DFT results

Compound & Space group & Functional & Average distance from the C site to its 4 nearest neighbors [Å] \\
\hline
C$_{7}$Si$_{5}$ & Cm & r2SCAN & 1.772 \\
CSi$_{2}$ & Cm & PBEsol & 1.903 \\
Lu$_{2}$C$_{2}$O$_{7}$ & C2/m & PBEsol & 1.405 \\
carbon dioxide & C2/c & r2SCAN & 1.387 \\
Sn$_{2}$C$_{3}$Si$_{3}$ & Cm & r2SCAN & 1.997 \\
C2SiN4 & Pm & PBEsol & 1.517 \\
Sn2CSi & P21/m & r2SCAN & 2.169 \\
CSi$_{11}$ & Cm & PBE & 2.057 \\
silicon carbide & Cm & PBEsol & 1.801 \\
Sn$_{2}$Ge$_{3}$C$_{3}$ & Pm & PBE & 2.141 \\
Ge$_{11}$C & Cm & r2SCAN & 2.147 \\
Ge$_{7}$C & Cm & PBEsol & 2.105 \\
GeC$_{5}$Si$_{2}$ & Cm & r2SCAN & 1.806 \\
Sn$_{3}$C$_{2}$Si & Cm & r2SCAN & 1.933 \\
CSi$_{5}$ & C2/m & PBEsol & 1.980 \\
C$_{2}$Si$_{3}$ & Cm & PBEsol & 1.870 \\